Calculated properties

## wurtzite AlN alloyed with B at 4.17% of the cation sites, (0001) layer biaxially strained by 0%, one Al$_{46}$B$_2$N$_{48}$ quasirandom cell, no configurational averaging
r²SCAN results
remark: not checked against measurements
longitudinal sound speed along c at open circuit: 11.26 km/s